Simulation summary

Calculations on the aqueous cleavage of the Si-N bond of Si(NH2)3-NHSiH3 (a cluster model of silicon nitride) by acetic acid (3 further explicit waters, etchant at 1 mol/L, associative path) with LC-ωPBE-D3(BJ)/SMD//B3LYP-D4 (remark: this method missed its lab check) yield a Gibbs energy of the third intermediate relative to the separated reactants (adduct, 25 °C) of -23.2 kJ/mol, a Gibbs energy of the fourth intermediate relative to the separated reactants (adduct, 25 °C) of 21.3 kJ/mol, a Gibbs energy of the fifth intermediate relative to the separated reactants (adduct, 25 °C) of 8.0 kJ/mol, a Gibbs energy of the sixth transition state relative to the separated reactants (Si-N breaks, 25 °C) of 22.0 kJ/mol and a Gibbs energy of the product complex relative to the separated reactants (25 °C) of -48.1 kJ/mol. Calculations on the ethylenediamine-assisted hydrolysis of the Si–Si bond in the silicon cluster model Si(SiH3)(OH)2-SiH3 in aqueous solution (3 further explicit waters, etchant at 1 mol/L, associative path) with LC-ωPBE-D3(BJ)/SMD//B3LYP-D4 (remark: this method missed its lab check) yield a Gibbs energy of the third intermediate relative to the separated reactants (with the bond broken and a new group on the center, 25 °C) of 8.2 kJ/mol, a Gibbs energy of the fourth transition state relative to the separated reactants (H transfer, 25 °C) of 17.5 kJ/mol and a Gibbs energy of the product complex relative to the separated reactants (25 °C) of -102.4 kJ/mol. Calculations on the Si–N bond-breaking reaction of SiF3-N(SiH3)2 (a cluster representing silicon nitride) with HF and HCl in water (3 further explicit waters, etchant at 1 mol/L, its parts already together, associative path) with ωB97M-V/C-PCM//B3LYP-D4 (remark: this method missed its lab check) yield a Gibbs energy of the third intermediate relative to the separated reactants (adduct, 25 °C) of -1.8 kJ/mol, a Gibbs energy of the fourth transition state relative to the separated reactants (Si-N breaks, 25 °C) of 7.8 kJ/mol and a Gibbs energy of the product complex relative to the separated reactants (25 °C) of -49.6 kJ/mol. Calculations on the acid-hydrolytic rupture of the Si–N linkage of Si(NHSiH3)2F-NHSiH3 (a molecular model of silicon nitride) by H3O⁺ in aqueous media (3 further explicit waters, etchant at 1 mol/L, associative path) with DLPNO-CCSD(T)/CBS//B3LYP-D4 plus ωB97M-V/SMD solvation (remark: this method missed its lab check) yield a Gibbs energy of the third intermediate relative to the separated reactants (adduct, 25 °C) of 7.4 kJ/mol, a Gibbs energy of the fourth transition state relative to the separated reactants (Si-N breaks, 25 °C) of 20.6 kJ/mol and a Gibbs energy of the product complex relative to the separated reactants (25 °C) of -31.9 kJ/mol. With ωB97M-V/SMD//B3LYP-D4, we obtain for HF2⁻-induced splitting of Hf(OH)3-OHf(OH)3 (HfO2 model cluster) at its Hf–O bond under aqueous conditions (3 further explicit waters, etchant at 1 mol/L, a path on which the metal first binds the new group) (remark: this method missed its lab check; includes the metal's uptake of water; the metal may hold too few waters; forms with a further bridge, which can be much lower, were left out) a Gibbs energy of the third intermediate relative to the separated reactants (with the bond whole and a new group other than water on the metal, 25 °C) of -174.4 kJ/mol, a Gibbs energy of the fourth transition state relative to the separated reactants (Hf-O breaks, 25 °C) of -126.2 kJ/mol and a Gibbs energy of the product complex relative to the separated reactants (25 °C) of -128.9 kJ/mol. Calculations on aqueous-phase Si–N bond cleavage by H2O, aided by ethylenediamine, in the SiN_x model cluster Si(NH2)2F-NHSiH3 (3 further explicit waters, etchant at 1 mol/L, associative path) with r2SCAN-D4/SMD//B3LYP-D4 (remark: this method missed its lab check) yield a Gibbs energy of the third intermediate relative to the separated reactants (adduct, 25 °C) of 11.5 kJ/mol and a Gibbs energy of the product complex relative to the separated reactants (25 °C) of -45.1 kJ/mol. With ωB97M-V/C-PCM//B3LYP-D4, we obtain for the aqueous cleavage of the Si-O bond of SiF3-OB(OH)3⁻ (a cluster model of borosilicate glass) by water (helped by H3PO4) (3 further explicit waters, etchant at 1 mol/L, associative path) (remark: this method missed its lab check) a Gibbs energy of the third intermediate relative to the separated reactants (adduct, 25 °C) of -5.8 kJ/mol, a Gibbs energy of the fourth transition state relative to the separated reactants (Si-O forms, 25 °C) of 15.3 kJ/mol, a Gibbs energy of the fourth intermediate relative to the separated reactants (adduct, 25 °C) of -8.8 kJ/mol, a Gibbs energy of the fifth transition state relative to the separated reactants (Si-O breaks, 25 °C) of 23.2 kJ/mol and a Gibbs energy of the product complex relative to the separated reactants (25 °C) of -12.0 kJ/mol. With PBE0-D3(BJ)/SMD//B3LYP-D4, we obtain for the breaking of the Si-N bond of the SiN_x model cluster Si(NH2)(OH)2-NH2 by the HF/H3O⁺ pair in water (3 further explicit waters, etchant at 1 mol/L, its parts already together, associative path) (remark: this method missed its lab check) a Gibbs energy of the third intermediate relative to the separated reactants (adduct, 25 °C) of -94.1 kJ/mol, a Gibbs energy of the fourth transition state relative to the separated reactants (Si-O breaks, 25 °C) of -80.0 kJ/mol, a Gibbs energy of the fourth intermediate relative to the separated reactants (adduct, 25 °C) of -110.0 kJ/mol, a Gibbs energy of the fifth transition state relative to the separated reactants (Si-N breaks and H transfer, 25 °C) of -61.7 kJ/mol and a Gibbs energy of the product complex relative to the separated reactants (25 °C) of -147.0 kJ/mol. Calculations on HF2⁻-induced splitting of Sn(OH)3-OSn(OH)3 (SnO2 model cluster) at its Sn–O bond under aqueous conditions (1 further explicit water, etchant at 1 mol/L, a path on which the metal first binds the new group) with ωB97M-V/SMD//B3LYP-D4 (remark: this method missed its lab check; includes the metal's uptake of water; the metal may hold too few waters; with so few waters the separated reactants lie too high, so the etchant seems too reactive; forms with a further bridge, which can be much lower, were left out) yield a Gibbs energy of the third intermediate relative to the separated reactants (with the bond whole and a new group other than water on the metal, 25 °C) of -123.2 kJ/mol, a Gibbs energy of the fourth transition state relative to the separated reactants (Sn-O breaks, 25 °C) of -78.1 kJ/mol and a Gibbs energy of the product complex relative to the separated reactants (25 °C) of -81.0 kJ/mol. Calculations on the aqueous-phase attack of the HF2⁻ ion that cleaves the Si–N bond of Si(NH2)F2-NH2 (a cluster representing silicon nitride) (3 further explicit waters, etchant at 1 mol/L, associative path) with ωB97M-V/C-PCM//B3LYP-D4 (remark: this method missed its lab check) yield a Gibbs energy of the third intermediate relative to the separated reactants (adduct, 25 °C) of -45.8 kJ/mol, a Gibbs energy of the fourth transition state relative to the separated reactants (Si-N breaks, 25 °C) of -22.4 kJ/mol and a Gibbs energy of the product complex relative to the separated reactants (25 °C) of -97.6 kJ/mol. Calculations on aqueous Si–N cleavage of the SiF3-N(SiH3)2 cluster model of SiN_x with water as the reactant and H2SO4 as the promoter (3 further explicit waters, etchant at 1 mol/L, its parts already together, associative path) with ωB97M-V/SMD//B3LYP-D4 (remark: this method missed its lab check) yield a Gibbs energy of the third intermediate relative to the separated reactants (adduct, 25 °C) of -4.4 kJ/mol, a Gibbs energy of the fourth transition state relative to the separated reactants (Si-O breaks and 2 H transfers, 25 °C) of 39.1 kJ/mol, a Gibbs energy of the fourth intermediate relative to the separated reactants (adduct, 25 °C) of 12.5 kJ/mol, a Gibbs energy of the fifth transition state relative to the separated reactants (Si-N breaks, 25 °C) of 22.6 kJ/mol and a Gibbs energy of the product complex relative to the separated reactants (25 °C) of -15.2 kJ/mol. Calculations on the Si–N bond-breaking reaction of SiF3-N(SiH3)2 (a cluster representing silicon nitride) with HF and acetic acid in water (3 further explicit waters, etchant at 1 mol/L, its parts already together, associative path) with ωB97M-V/SMD//B3LYP-D4 (remark: this method missed its lab check) yield a Gibbs energy of the third intermediate relative to the separated reactants (adduct, 25 °C) of -34.4 kJ/mol, a Gibbs energy of the fourth intermediate relative to the separated reactants (adduct, 25 °C) of -21.4 kJ/mol, a Gibbs energy of the fifth transition state relative to the separated reactants (Si-N breaks, 25 °C) of -11.6 kJ/mol and a Gibbs energy of the product complex relative to the separated reactants (25 °C) of -38.5 kJ/mol. Calculations on the breaking of the Si-N bond of the SiN_x model cluster SiF3-NHSi(OH)3 by the HF/H3O⁺ pair in water (3 further explicit waters, etchant at 1 mol/L, its parts already together, associative path) with LC-ωPBE-D3(BJ)/SMD//B3LYP-D4 (remark: this method missed its lab check) yield a Gibbs energy of the third intermediate relative to the separated reactants (adduct, 25 °C) of -28.0 kJ/mol, a Gibbs energy of the fourth transition state relative to the separated reactants (Si-N breaks and H transfer, 25 °C) of 10.9 kJ/mol and a Gibbs energy of the product complex relative to the separated reactants (25 °C) of -48.2 kJ/mol. With ωB97M-V/C-PCM//B3LYP-D4, we obtain for the SiON wet-etch step in which HF and H3O⁺ jointly cleave the Si-O bond of the model cluster Si(NHSiH3)2(OH)-OSiH3 in water (3 further explicit waters, etchant at 1 mol/L, its parts already together, associative path) (remark: this method missed its lab check) a Gibbs energy of the third intermediate relative to the separated reactants (adduct, 25 °C) of -43.4 kJ/mol, a Gibbs energy of the fourth intermediate relative to the separated reactants (adduct, 25 °C) of -17.6 kJ/mol, a Gibbs energy of the fifth transition state relative to the separated reactants (Si-O breaks, 25 °C) of -2.1 kJ/mol and a Gibbs energy of the product complex relative to the separated reactants (25 °C) of -32.8 kJ/mol. Calculations on HF2⁻-induced splitting of Ge(OH)3-SnH3 (GeSn model cluster) at its Ge–Sn bond under aqueous conditions (3 further explicit waters, etchant at 1 mol/L, associative path) with r2SCAN-D4/SMD//B3LYP-D4 (remark: this method missed its lab check) yield a Gibbs energy of the third intermediate relative to the separated reactants (with the bond broken and a new group on the center, 25 °C) of 64.9 kJ/mol, a Gibbs energy of the fourth transition state relative to the separated reactants (2 H transfers, 25 °C) of 73.5 kJ/mol and a Gibbs energy of the product complex relative to the separated reactants (25 °C) of -2.3 kJ/mol. Calculations on the aqueous cleavage of the Si-N bond of Si(SiH3)(NH2)2-NHSiH3 (a cluster model of silicon-rich nitride) by water (helped by H3PO4) (3 further explicit waters, etchant at 1 mol/L, associative path) with ωB97M-V/SMD//B3LYP-D4 (remark: this method missed its lab check) yield a Gibbs energy of the third intermediate relative to the separated reactants (adduct, 25 °C) of -16.8 kJ/mol, a Gibbs energy of the fourth intermediate relative to the separated reactants (adduct, 25 °C) of -27.5 kJ/mol, a Gibbs energy of the fifth transition state relative to the separated reactants (Si-N breaks, 25 °C) of -26.8 kJ/mol and a Gibbs energy of the product complex relative to the separated reactants (25 °C) of -80.1 kJ/mol. With ωB97M-V/SMD//B3LYP-D4, we obtain for the Ge(OH)3-SiH3 + HO2⁻ reaction in aqueous solution (Ge–Si bond oxidation, SiGe cluster model) (3 further explicit waters, etchant at 1 mol/L, multistep oxidation) (remark: this method missed its lab check) a Gibbs energy of the third intermediate relative to the separated reactants (with the bond broken and nothing in its place, 25 °C) of -43.5 kJ/mol, a Gibbs energy of the fourth transition state relative to the separated reactants (Si-O breaks and H transfer, 25 °C) of -39.1 kJ/mol, a Gibbs energy of the fourth intermediate relative to the separated reactants (with the bond broken and nothing in its place, 25 °C) of -77.1 kJ/mol, a Gibbs energy of the fifth transition state relative to the separated reactants (Ge-O forms, O-O breaks and 2 H transfers, 25 °C) of 3.1 kJ/mol and a Gibbs energy of the product complex relative to the separated reactants (25 °C) of -449.2 kJ/mol. With ωB97M-V/SMD//B3LYP-D4, we obtain for the attack by water, facilitated by aqueous H2PO4⁻, that cleaves the Si–N linkage of a Si(NH2)2(OH)-NHSiH3 cluster representing silicon nitride (3 further explicit waters, etchant at 1 mol/L, associative path) (remark: this method missed its lab check) a Gibbs energy of the third intermediate relative to the separated reactants (adduct, 25 °C) of -12.1 kJ/mol, a Gibbs energy of the fourth intermediate relative to the separated reactants (adduct, 25 °C) of -39.2 kJ/mol, a Gibbs energy of the fifth transition state relative to the separated reactants (Si-O breaks, 25 °C) of 10.3 kJ/mol, a Gibbs energy of the fifth intermediate relative to the separated reactants (adduct, 25 °C) of -30.8 kJ/mol, a Gibbs energy of the sixth transition state relative to the separated reactants (H transfer, 25 °C) of -3.4 kJ/mol and a Gibbs energy of the sixth intermediate relative to the separated reactants (adduct, 25 °C) of -9.8 kJ/mol. Calculations on the aqueous cleavage of the Al-O bond of Al(OH)2(H2O)-OSi(OH)3 (a cluster model of a silicate of Al) by two HF (3 further explicit waters, etchant at 1 mol/L, its parts already together, a path on which the metal first binds the new group) with ωB97M-V/C-PCM//B3LYP-D4 (remark: this method missed its lab check; includes the metal's uptake of water; the metal may hold too few waters; forms with a further bridge, which can be much lower, were left out) yield a Gibbs energy of the third intermediate relative to the separated reactants (with the bond whole and a new group other than water on the metal, 25 °C) of -74.2 kJ/mol, a Gibbs energy of the fourth transition state relative to the separated reactants (Al-O breaks, 25 °C) of -63.1 kJ/mol and a Gibbs energy of the product complex relative to the separated reactants (25 °C) of -78.4 kJ/mol. With LC-ωPBE-D3(BJ)/SMD//B3LYP-D4, we obtain for rupture of the In–P bond of In(OH)2(H2O)-PH2 (a molecular model of InP) on attack by acetic acid in water (3 further explicit waters, etchant at 1 mol/L, a path on which the metal first binds the new group) (remark: this method missed its lab check; includes the metal's uptake of water; the metal may hold too few waters) a Gibbs energy of the third intermediate relative to the separated reactants (with the bond whole and a new group other than water on the metal, 25 °C) of -11.8 kJ/mol and a Gibbs energy of the product complex relative to the separated reactants (25 °C) of -4.8 kJ/mol. With ωB97M-V/C-PCM//B3LYP-D4, we obtain for the breaking of the silicon-silicon bond in Si(OH)3-SiH3 (a molecular model of silicon) by liquid water (2 further explicit waters, in pure water, associative path) (remark: this method missed its lab check; a structure keeps a stray imaginary mode) a Gibbs energy of the third intermediate relative to the separated reactants (with the bond broken and a new group on the center, 25 °C) of 93.1 kJ/mol. With r2SCAN-D4/SMD//B3LYP-D4, we obtain for the aqueous cleavage of the Ti-O bond of Ti(OH)3-OTi(OH)3 (a cluster model of TiO2) by H2O2 (keeping its O-O bond) (3 further explicit waters, etchant at 1 mol/L, a path on which the metal first binds the new group) (remark: this method missed its lab check; includes the metal's uptake of water; the metal may hold too few waters; forms with a further bridge, which can be much lower, were left out) a Gibbs energy of the third intermediate relative to the separated reactants (with the bond whole and a new group other than water on the metal, 25 °C) of -44.1 kJ/mol, a Gibbs energy of the fourth transition state relative to the separated reactants (H transfer, 25 °C) of -8.7 kJ/mol, a Gibbs energy of the fourth intermediate relative to the separated reactants (with the bond whole and a new group other than water on the metal, 25 °C) of -25.4 kJ/mol, a Gibbs energy of the fifth transition state relative to the separated reactants (Ti-O breaks, 25 °C) of 3.5 kJ/mol and a Gibbs energy of the product complex relative to the separated reactants (25 °C) of -23.8 kJ/mol. With PBE0-D3(BJ)/SMD//B3LYP-D4, we obtain for the aqueous cleavage of the Si-N bond of Si(NH2)2F-NHSiH3 (a cluster model of silicon nitride) by H3PO4 (1 further explicit water, etchant at 1 mol/L, associative path) (remark: this method missed its lab check) a Gibbs energy of the third intermediate relative to the separated reactants (adduct, 25 °C) of -66.3 kJ/mol, a Gibbs energy of the fourth intermediate relative to the separated reactants (adduct, 25 °C) of -78.1 kJ/mol, a Gibbs energy of the fifth intermediate relative to the separated reactants (adduct, 25 °C) of -95.8 kJ/mol, a Gibbs energy of the sixth transition state relative to the separated reactants (Si-N breaks, 25 °C) of -67.8 kJ/mol and a Gibbs energy of the product complex relative to the separated reactants (25 °C) of -100.2 kJ/mol. With r2SCAN-D4/SMD//B3LYP-D4, we obtain for the aqueous cleavage of the Si-O bond of SiF3-OSi(CH3)3 (a cluster model of a silylated oxide or low-k film) by HF with H3O⁺ (3 further explicit waters, etchant at 1 mol/L, its parts already together, associative path) (remark: this method missed its lab check) a Gibbs energy of the third intermediate relative to the separated reactants (adduct, 25 °C) of 20.4 kJ/mol, a Gibbs energy of the fourth transition state relative to the separated reactants (Si-O breaks, 25 °C) of 44.4 kJ/mol and a Gibbs energy of the product complex relative to the separated reactants (25 °C) of 28.7 kJ/mol. With LC-ωPBE-D3(BJ)/SMD//B3LYP-D4, we obtain for the aqueous-phase hydrolysis of the Si-O linkage by H3O⁺ in the SiF3-OSi(OH)3 cluster representing SiO2 (3 further explicit waters, etchant at 1 mol/L, associative path) (remark: this method missed its lab check; probably too high, as the hydronium must stay beside the bond) a Gibbs energy of the third intermediate relative to the separated reactants (adduct, 25 °C) of 61.0 kJ/mol, a Gibbs energy of the fourth transition state relative to the separated reactants (Si-O breaks, 25 °C) of 72.7 kJ/mol and a Gibbs energy of the product complex relative to the separated reactants (25 °C) of 52.6 kJ/mol. With r2SCAN-D4/SMD//B3LYP-D4, we obtain for the breaking of the Si-N bond of the SiN_x model cluster Si(NH2)2(OH)-NHSiH3 by the H3PO4/H3O⁺ pair in water (3 further explicit waters, etchant at 1 mol/L, its parts already together, associative path) (remark: this method missed its lab check) a Gibbs energy of the third intermediate relative to the separated reactants (adduct, 25 °C) of -79.2 kJ/mol and a Gibbs energy of the product complex relative to the separated reactants (25 °C) of -146.2 kJ/mol. With PBE0-D3(BJ)/SMD//B3LYP-D4, we obtain for aqueous-phase silicon–oxygen bond scission by HF in silicon oxynitride modeled as the Si(OSiH3)2(NH2)-OSiH3 cluster (3 further explicit waters, etchant at 1 mol/L, associative path) (remark: this method missed its lab check) a Gibbs energy of the third intermediate relative to the separated reactants (adduct, 25 °C) of 14.7 kJ/mol, a Gibbs energy of the fourth intermediate relative to the separated reactants (adduct, 25 °C) of 15.2 kJ/mol and a Gibbs energy of the product complex relative to the separated reactants (25 °C) of -21.1 kJ/mol. Calculations on Si–O bond cleavage in Si(OH)F2-OSiH3 (a cluster model of SiO2) by aqueous F⁻ in the presence of NH4⁺ (3 further explicit waters, etchant at 1 mol/L, its parts already together, associative path) with LC-ωPBE-D3(BJ)/SMD//B3LYP-D4 (remark: this method missed its lab check) yield a Gibbs energy of the third intermediate relative to the separated reactants (adduct, 25 °C) of 33.5 kJ/mol and a Gibbs energy of the product complex relative to the separated reactants (25 °C) of -1.9 kJ/mol.